Calculated properties

Calculations on a (111) slab of orthorhombic HfSi (space group Pnma, No. 62) (outer planes as cut: Si/Hf/Hf/Si at depths of 0.0/0.3/0.6/0.9 Å, axes: 6.9 × 3.8 × 5.2 Å) with rev-vdW-DF2 (remark: not checked against measurements) yield a work function of 4.27 eV.

Calculations on a freestanding (111)-oriented monoclinic Hf$_{0.5}$Zr$_{0.5}$O$_2$ (P21/c) thin film with a thickness of 5 cation layers (Hf and Zr in alternate planes, with 2 × (O replaced by 2 F) on each face per 49 Å² cell) with r2SCAN+rVV10 (remark: the same calculation in HSE06 missed its lab check; the k-mesh can miss a band edge) yield an ionisation energy (from the bulk band edge, face with the higher vacuum level) of 8.52 eV and an ionisation energy (from the bulk band edge, face with the lower vacuum level) of 8.46 eV.

With ωB97M-V//ωB97X-D3(BJ), we obtain for the gas-phase ion-pair formation e⁻ + AlMe2(GeH3) → AlMe(GeH3)⁺ + CH3⁻ + e⁻ (remark: not checked against measurements) a thermochemical threshold energy at 0 K of 9.58 eV.

Calculations on a Zn atom (neighbours O at 1.90, 1.97 and 2.02 Å; H at 1.72 Å; nearest metal Zn at 2.75 Å; 1.72 Å from the defect) at an O vacancy holding one H (charge -1; as H on metal; the missing O was bonded to 1 In and 2 Zn; nearest metals Zn at 1.8 Å, Zn at 2.0 Å, In at 2.2 Å, In at 3.2 Å and Zn at 3.3 Å) in indium zinc oxide (amorphous, 1 In per 2 Zn) with HSE06 ΔSCF on r2SCAN geometries (remark: not checked against measurements; a learned potential made the glass; it may ionize in a larger cell; metals trap two of the electrons, and in HSE06 such forms are almost never as stable as charge +1; without the cell's charged background, about 0.2 eV higher per unit of positive charge) yield a core-level Zn 2p binding-energy shift (relative to its element's mean in the defect-free film) of 0.22 eV.